Calculated properties

thorium molybdenum nitride (Th<sub>3</sub>MoN<sub>6</sub>) (Cmc2<sub>1</sub>) by r²SCAN → minimum Mo–N interatomic distance 1.85 Å, minimum Th–N interatomic distance 2.30 Å
UCuAsN (P4/nmm) by r²SCAN → minimum U–N interatomic distance 2.26 Å, minimum Cu–As interatomic distance 2.45 Å